First-principles data

| compound | space group | method | formation energy [eV/atom] |
|---|---|---|---|
| BaBiSbB2O7 | No. 146 | RPA@r2SCAN | -2.23 |